Simulation summary

| compound | space group | method | result |
|---|---|---|---|
| Li2Mo3S4 | P1 | HSE06 | calculated smallest valence-to-conduction band separation at the same k-point 2.29 eV; calculated energy gap including spin-orbit interaction 2.15 eV |
| Nb3Ru3Pd2 | Pmmm | r2SCAN | lightness (L*) 84; a* value -2; CIELAB yellow-blue coordinate b* 4; C* 4 |